DFT results

r2SCAN run on zircon-type ZrSiO4, defect pair of a zirconium monovacancy and hydrogen in an interstitial position, charge -1, C1 symmetry, atom: the defect's H, with 1 O as neighbours finished: largest wavenumber from the one-atom partial Hessian (rest of the lattice frozen) = 3422 cm^-1, Einstein-oscillator wavenumber ν̃_E for one atom vibrating along its second-stiffest axis in an otherwise rigid lattice = 862 cm^-1, Einstein wavenumber along the softest principal axis (all other atoms fixed) = 570 cm^-1